Simulation summary

MnBi2Te4 (R-3m, rhombohedral) | optB88-vdW | E_f: -0.18 eV per atom